Q: What does r²SCAN+rVV10 give for RuCp2 adsorbed on bare amorphous HfO2 (coverage 0.84 per nm², intact) (remark: one small patch, and a learned potential made the glass)?
A: The minimum C-Hf distance between adsorbate C and surface Hf is 2.66 angstrom, the largest change in carbon-carbon bond length on adsorption is 0.031 angstrom and the largest change in Ru–C bond distance upon adsorption is -0.020 angstrom.